Calculated properties

a-Al2O3 with an OH site density of 7.2 sites/nm², reaction O-H* + Mo(MeCp)(CO)2(NO) → O-Mo(CO)2(NO)* + MeCpH (Mo(MeCp)(CO)2(NO) = dicarbonyl(methylcyclopentadienyl)(nitrosyl)molybdenum) at a full inhibitor layer of acetylacetone (enol) (bound by Hacac + OH* → C5H7O2* + H2O; 3.6 per nm²), less one molecule per cell,, in-plane cell area 1.11 nm², pressure of the gas 10 Pa by transition-state theory on optB88-vdW//r2SCAN+rVV10 (remark: not checked against measurements; one patch of a glass that a learned potential made; the slab has a lower form; with estimated vibrations) → log₁₀ of the net reaction rate per surface site (s⁻¹) at 150 °C, side reactions ignored -13.3, log₁₀ of the net reaction rate per surface site (s⁻¹) at 250 °C, side reactions ignored -11.2, log₁₀ of the net reaction rate per surface site (s⁻¹) at 350 °C, side reactions ignored -9.8
intermediate in the aqueous oxidation of the Si-Si bond of Si(SiH3)F2-SiH3 (a cluster model of silicon) by peracetic acid with HF, 3 further explicit waters, etchant at 1 mol/L, its parts already together, multistep oxidation; at this point: adduct by B3LYP-D4/C-PCM → interatomic distance r(Si-Si) for the bond to the departing group 2.363 Å, interatomic distance between Si and O in the new bond 1.868 Å, ∠(new bond, bond to LG) 87 deg
the reaction Co(tmeda)Cl2(g) + 3/2 Si2H6(g) → CoSi2(s) + tmeda(g) + SiCl2(g) + 9/2 H2(g), tmeda: tetramethylethylenediamine by ωB97M(2) with measured sublimation enthalpies and rev-vdW-DF2's formation energy of the solid (remark: the same calculation in ωB97M-V missed its lab check) → enthalpy change of the reaction at 298 K -0.56 eV
m-ZrO2, Zr interstitial (Zr_{i}), q = +4 by DFT (r2SCAN) → Bader effective charge of an individual Zr atom at a distance of 2.7 Å from the defect center 2.56 e, Zr Bader charge averaged over 3 atoms located 3.0 Å from the center of the defect 2.62 e, Bader effective charge of an individual Zr atom at a distance of 3.2 Å from the defect center 2.65 e, Bader effective charge of an individual O atom at a distance of 3.3 Å from the defect center -1.35 e, Bader effective charge of an individual Zr atom at a distance of 3.3 Å from the defect center 2.67 e, Bader effective charge of an individual O atom at a distance of 3.4 Å from the defect center -1.35 e
clean Si0.75Ge0.25(001)-2×1, reaction PH3(g) → PH2* + H* (dissociative adsorption) at the two atoms of one dimer (bare Si and bare Si), 2.41 nm² cell by HSE06-D3(BJ)//r2SCAN+rVV10 (remark: r2SCAN+rVV10 missed its lab check on barriers; one random arrangement of the alloy) → activation barrier relative to the adsorbed state 0.95 eV, transition-state energy relative to the separated reactants -0.57 eV, reverse barrier 1.79 eV
NO adsorbed on N/Ti-terminated TiN(100) by detailed balance with unit sticking on rev-vdW-DF2 (remark: this method missed its lab check on binding energies) → log₁₀ of the desorption rate coefficient in s⁻¹ at 200 °C -2.8, log₁₀ of the desorption rate coefficient in s⁻¹ at 300 °C 0.6, log₁₀ of the desorption rate coefficient in s⁻¹ at 400 °C 3.0
SiOCH(CH2N(CH3)2)(CH3)* on Cu(111) by optB88-vdW//rev-vdW-DF2 (remark: the same calculation in rev-vdW-DF2 missed its lab check) → ΔE_f (references: CH4(g), NH3(g), H2O(g), SiH4(g), H2(g)) 3.12 eV
Σ5 (430)/(100)[001] asymmetric tilt grain boundary in CsCl-type IrAl by DFT (PBEsol) (remark: not checked against measurements) → separation energy 3.67 J/m2
gaseous AgCl(PMe3) by PBE0-D3(BJ) → electric dipole moment 10.09 D, E(HOMO) -6.78 eV, calculated ΔE_HOMO-LUMO 6.11 eV, zero-point vibrational correction 303.4 kJ mol⁻¹, standard-state entropy at 298 K 412 J/(mol K), harmonic IR peak position of the most intense band 978 cm⁻¹
adsorbed SiH3(NiPr2) on a bare monoclinic HfO2 (-111) surface, coverage 0.76 per nm², reacted: split into SiC6H16N (on O) and H (on Hf), 1 Si-H bond opened by RPBE-D3//r2SCAN+rVV10 (remark: not checked against measurements; other products may be lower) → reactive chemisorption energy, gas-phase reference (negative = exothermic) -1.46 eV
the gas-phase ion-pair formation e⁻ + MgCl(NMe2) → MgCl⁺ + NMe2⁻ + e⁻ by CCSD(T)//ωB97X-D3(BJ) (remark: not checked against measurements) → thermochemical onset at 0 K 10.13 eV
AuAl2 (space group Fm-3m, cubic), substitutional Al on the Au sublattice paired with a single Au vacancy by DFT (PBEsol) (remark: the same calculation in r2SCAN missed its lab check on diffusion in compounds) → effective defect formation energy in the stoichiometric compound at 300 °C 3.21 eV
W monomer at an A step (square microfacet) on Al(111) by RPBE (remark: the adatom is metastable, as it's lower once it enters or rearranges the surface) → energy at the lower step edge relative to the terrace -1.699 eV
MoN (space group Pnma), Ru on N's site, rich limits set by the pure elements or spontaneous vacancies, ignoring other compounds by PBEsol on r2SCAN geometries (remark: not checked against measurements; the perfect host can distort, which makes this less sure) → Ru impurity formation energy in the Mo-rich limit, referenced to bulk Ru 5.96 eV, Ru impurity formation energy in the N-rich limit, referenced to bulk Ru 7.03 eV
CsCl-type NiAl Σ3 (112)[1-10] symmetric tilt boundary with Ag replacing Ni, number of solute atoms per unit GB area = 4.98 nm⁻² by DFT (r2SCAN) (remark: the solute changed the boundary's structure) → minimum Ag-Al internuclear distance 2.48 Å, minimum Ag-Ni internuclear distance 2.61 Å, Q_Bader of solute Ag -1.45 e, segregation-induced normal expansion of the grain boundary, relative to the undecorated boundary 0.25 Å
otherwise H-covered Ge(001)-2×1 at ε∥ = −3.0%, reaction Cl* + H* → HCl(g) (recombinative desorption) at the two atoms of one dimer (Ge-Cl and Ge-H), slab model with a 2.41 nm² lateral cell by rev-vdW-DF2//r2SCAN+rVV10 (remark: r2SCAN+rVV10 missed its lab check on barriers) → reaction barrier 1.48 eV, reverse barrier from the adsorbed products 0.05 eV, energetic span δE, max(E_j − E_i) with state j after state i, desorption included 1.67 eV